First-principles data

crystal	symmetry	case	functional	remark	result
orthorhombic K2TlPO4	#44	-0.75% biaxial strain in the (001) plane	r2SCAN+D3(BJ)	doubtful	m_h* (harmonic average over directions) 1.374 m_0
AuAlGeSe4	I-4	on the lattice of AuAlSiSe4	r2SCAN	doubtful	m_h* (harmonic average over directions) 1.354 m_0
WTe2	P-6m2	-1.5% biaxial strain in the (0001) plane	r2SCAN	-	m_h* (harmonic average over directions) 0.625 m_0
Al2Te3	I41md	-	BLYP	-	m_h* (harmonic average over directions) 0.443 m_0
scheelite-type BaWO4	I41/a	-	mBEEF	doubtful	m_h* (harmonic average over directions) 3.434 m_0
tetragonal NaLaTi2O6	#123	+2% biaxial strain in the (100) plane	PBEsol	doubtful	m_h* (harmonic average over directions) 1.210 m_0
triclinic Nb2O5	#2	-	r2SCAN+rVV10	doubtful	m_h* (harmonic average over directions) 1.051 m_0
tetragonal SrPbCr2O8	#119	-	r2SCAN	-	m_h* (harmonic average over directions) 1.984 m_0; Voigt–Reuss–Hill shear modulus 17.58 GPa; Hill Young's modulus E_H 48.49 GPa; elastic stiffness constant C11 116.5 GPa; elastic stiffness constant C12 18.94 GPa